{"compound": "CaCo₂O₆Si", "space_group": "Pm, No. 6", "method": "r2SCAN+U", "E_form [eV per atom]": -2.1}
{"compound": "As₃BeLiSr₃", "space_group": "P2₁/m, No. 11", "method": "r2SCAN+rVV10", "cell volume per atom [A^3/atom]": 25}
{"compound": "SrInGaO4", "space_group": "Pnma", "method": "r2SCAN", "E_form [eV per atom]": -2.3}
{"compound": "AlEu₂InS₅", "space_group": "Cm, No. 8", "method": "r2SCAN+rVV10", "E_form [eV per atom]": -1.6}
{"compound": "ScCo2C2", "space_group": "I4/mmm", "method": "r2SCAN", "E_form [eV per atom]": -0.1}
{"compound": "F₅RbSi", "space_group": "Pna2₁, No. 33", "method": "PBE0", "theoretical VBM–CBM gap [eV]": 10.3}
{"compound": "Cl₆K₂MnNi", "space_group": "P2₁/m, No. 11", "method": "r2SCAN+U+rVV10", "cell volume per atom [A^3/atom]": 23}
{"compound": "MgGe2Se3", "space_group": "P-3m1", "method": "r2SCAN", "D_calc [g cm⁻³]": 5.13, "signed distance to the hull of all other phases (positive above) [meV per atom]": 116, "atomization energy per atom [eV per atom]": 3.38}